Simulation summary

formula, space group, method, net spin moment [Bohr magnetons per atom]
Au2Cl6LiLu, P-1, r2SCAN, 0.00